## tetragonal BaSrCu4O4 (space group I-4m2)
rigid-ion Morse (force field) results
remark: doubtful: it relaxed to a cell whose proportions differ from the given one's by over 8%
highest Γ-point phonon frequency of the simulation cell: 663.5 cm-1
ΔE_mix vs. I41/amd SrCu2O2 and I41/amd BaCu2O2: 11.37 meV atom⁻¹